DFT results

HSE gives the (10-10) surface of Ba3Fe2PtO9 (P63mc) (ending in half a plane of Ba2Fe2 over O, from the bulk band edges) an ionisation energy of 4.50 eV.
r²SCAN with HSE06 band edges gives the Mg_{Ga} defect in orthorhombic GaLa3O6 (No. 36) an emission FWHM at 300 K for electron capture in charge state 0 of 0.65 eV.
HSE gives the H_{i} defect in orthorhombic ZnMg2SeS2 (No. 36) a (+1/−1) transition level above the valence band of 2.27 eV and a (+1/−1) transition level below the conduction band of 1.54 eV.
r²SCAN with HSE06 band edges predicts that K on Ba's site in Ba2TiO4 (P21/c) (site 4e at 0.31 0.16 0.07) has a zero-phonon energy for electron capture at a centre of charge 0 of 4.64 eV, a lattice reorganization energy λ (e⁻ capture, initial q = 0) of 1.28 eV, a mean phonon energy ħω for electron capture at q = 0 of 58 meV, a lower bound to the Huang-Rhys S factor for electron capture at a centre in charge state 0 of 22.0, a classical NMP barrier (e⁻ capture, initial charge state 0) of 2.21 eV and a peak emission energy E_em for electron capture at charge 0 (if radiative) of 3.36 eV.
r²SCAN gives a (101) slab of tetragonal V5SiB2 (No. 140) (terminated by a half-occupied layer of V, with Si beneath) a vacuum work function of 4.06 eV.
r²SCAN predicts that a (010) slab of orthorhombic TiAl2O5 (No. 36) (O-terminated, with O and Ti beneath) has a calculated surface electronic gap of 3.17 eV.
HSE predicts that the (111) surface of Pb3SnTe4 (P4/mmm) (ending in half a plane of SnTe over PbTe, from the bulk band edges) has an ionisation energy of 4.37 eV.
r²SCAN with HSE06 band edges gives the Cu_{i} defect in trigonal Hf2CN4 (No. 164) a (+1/−1) transition level above the valence band of 2.46 eV and a (+1/−1) transition level below the conduction band of 1.09 eV.
r²SCAN+rVV10 gives a (110) slab of cubic ordered In0.875Al0.125P (No. 216) (In3AlP4-terminated, with P beneath, from the bulk band edges) an electron affinity χ of 4.15 eV.
r²SCAN predicts that a (001) slab of monoclinic LaCF (No. 12) (F-terminated, with La beneath) has an azimuthally averaged tensile surface stress of 1.4 N/m.
DD-RSH-CAM gives the v_{Zn} defect in tetragonal ZnCdMg2O4 (No. 121) a (−1/−2) double acceptor level above the valence band of 3.42 eV and a (−1/−2) double acceptor level below the conduction band of 1.14 eV.
r²SCAN+rVV10 with HSE06 band edges gives the K_{Ba} defect in orthorhombic BiMgBa2Sb (No. 36) (site 4a at 0 0.2 0.32, in the growth that favours it most) an E_form (E_F at midgap) of 0.49 eV.
r²SCAN+rVV10 gives monoclinic TaYS4 (No. 15) an exfoliation energy of 17.1 meV/Å², an energy per atom required to isolate a layer from the bulk of 55 meV per atom and a single-layer ionization energy (IE) of 6.74 eV.
r²SCAN with HSE06 band edges predicts that the Ge_{Si} defect in quartz (SiO2) (No. 154) (in the growth that favours it most) has an energy of formation for net charge -1 with the electron chemical potential at the VBM of 7.43 eV and an energy of formation for net charge -2 with the electron chemical potential at the VBM of 14.15 eV.
r²SCAN gives the complex formed by vanadium substituting for silicon and fluorine substituting for carbon in 4H-SiC a metastable (+2/+1) double donor level above the valence band of 1.05 eV and a metastable (+1/0) donor level above the valence band of 1.19 eV.
HSE predicts that C on As's site in MgIn2SnAs4 (I-42m) has a (0/−1) acceptor level above the valence band of 0.03 eV and a (0/−1) acceptor level below the conduction band of 0.89 eV.
r²SCAN with HSE06 band edges gives the Li_{Zn} defect in orthorhombic ZnMg2Se2S (No. 36) (remark: further charges may be stable) an emission FWHM at 300 K for electron capture in charge state 0 of 0.47 eV.
r²SCAN predicts that a (10-11) slab of trigonal Al3La9O2 (No. 164) (La6O2-terminated, with La3Al3 beneath) has a vacuum work function of 2.78 eV.
r²SCAN gives Cu and Nb on each other's sites in sulvanite Cu3NbS4 (P-43m) (charge: 0) a formation energy of a pair of neighbouring anti-site defects of 3.12 eV.
r²SCAN gives a (11-20) slab of hexagonal Ca3IrC3N3 (No. 176) (terminated by N (out of CN), with Ca (out of CaC), N, C (out of CaC), Ca, C (out of CN) and CaN beneath) an azimuthally averaged tensile surface stress of 0.9 N/m.
HSE gives a (101) slab of aragonite-type SrCO3 (terminated by 2 O, with SrC beneath, from the bulk band edges) an ionisation energy of 6.73 eV.
r²SCAN predicts that the (001) surface of CaZn2(PO4)2 (P-1) (ending in O over Zn) has an energy of occupied surface states above the valence band maximum of 0.54 eV and an azimuthally averaged tensile surface stress of -0.3 N/m.
r²SCAN+rVV10 predicts that a neutral Te vacancy in CuGaTeSe (Cc) (Te-rich) has an energy of formation with atoms fixed at their unrelaxed positions of 3.77 eV and a ΔM_net of 0.0 μB.
r²SCAN gives the v_{Ti}× defect in tetragonal Ti2Sc2GeSi (No. 99) (Ti-rich) an energy of formation of 2.44 eV.
r²SCAN with HSE06 band edges gives the Cl_{O} defect in scheelite-type RbIO4 (in equilibrium with the phases into which the crystal would decompose) an energy of formation for net charge +1 with the electron chemical potential at the VBM of -0.27 eV, an energy of formation for net charge 0 with the electron chemical potential at the VBM of 2.28 eV and an energy of formation for net charge -1 with the electron chemical potential at the VBM of 4.86 eV.
r²SCAN predicts that a chemically disordered alloy of GdxBi1−xVO4 (x = 0.75) (No. 141) has a volume per atom of 13.9 A^3/atom.
r²SCAN+rVV10 with HSE06 band edges gives the v_{S} defect in trigonal Mo2WSe2S4 (No. 156) (site 1b at 1/3 2/3 0.42, in the growth that favours it most) an E_form (E_F at midgap) of 1.93 eV.
r²SCAN with HSE06 band edges gives the Mo_{Re} defect in monoclinic ReBa2LiN4 (No. 11) a (0/−1) acceptor level above the valence band of 0.95 eV and a (0/−1) acceptor level below the conduction band of 1.87 eV.
r²SCAN+rVV10 gives hexagonal WSe2 (No. 194) an out-of-plane distance between a layer's outermost nuclei of 3.33 Å, a strain ε of the layer when freed from the bulk of 0.0 %, a bulk layer spacing d of 6.57 Å and a d_min (interlayer, atom to atom) of 3.76 Å.
r²SCAN gives a (112) slab of orthorhombic PbLi4O4 (No. 63) (Li-terminated, with 2 O beneath) a surface energy σ of 1.13 J/m².
r²SCAN+rVV10 predicts that a (0001) slab of hexagonal ordered Ba0.5Ca0.5As (No. 187) (terminated by a half-occupied layer of Ba, with As beneath, from the bulk band edges) (remark: The ionisation energy lies outside the usual range, so it may be wrong) has an ionisation energy of 1.41 eV.
HSE predicts that a (100) slab of orthorhombic YBO3 (No. 63) (O-terminated, with B beneath, from the bulk band edges) has an ionisation energy of 7.25 eV.